Simulation summary

In6AlPAs6 (Cm, no. 8), +2% biaxial strain in the (010) plane, other dimensions held
functional: PBEsol
total energy per atom referenced to zero strain: 8.844 meV per atom
average of the two in-plane principal stresses (tension taken as positive): 2.555 GPa

Pb3HgMgTe5 (R3m, no. 160), +2.4% uniaxial strain along [0001]
functional: PBE
total energy per atom referenced to zero strain: 2.272 meV per atom
uniaxial tensile stress (negative in compression): 0.958 GPa

wurtzite GaAs (P63mc), +2.4% biaxial strain in the (0001) plane
functional: LDA
total energy per atom referenced to zero strain: 13.38 meV per atom
average of the two in-plane principal stresses (tension taken as positive): 3.829 GPa

GeSiO4 (P321, no. 150), +2% biaxial strain in the (0001) plane, other dimensions held
functional: rigid-ion Morse (force field)
total energy per atom referenced to zero strain: 6.907 meV per atom
average of the two in-plane principal stresses (tension taken as positive): 2.854 GPa

NiAs-type MoN (P6_3/mmc, no. 194), -2% uniaxial strain along [1-100]
functional: PBE
total energy per atom referenced to zero strain: 6.245 meV per atom
uniaxial tensile stress (negative in compression): -9.868 GPa

Ba3Ti2O7 (Fmm2, no. 42), +1% biaxial strain in the (001) plane
functional: PBEsol
total energy per atom referenced to zero strain: 1.992 meV per atom
average of the two in-plane principal stresses (tension taken as positive): 2.525 GPa

10H-ZnS, +3% uniaxial strain along [11-20]
functional: PET-OMat-S (machine-learned potential)
total energy per atom referenced to zero strain: 5.084 meV per atom
uniaxial tensile stress (negative in compression): 2.606 GPa

Cs2Au2Br3Cl3 (Fmm2), -2.4% biaxial strain in the (100) plane
functional: PBE
remark: doubtful
total energy per atom referenced to zero strain: 3.196 meV per atom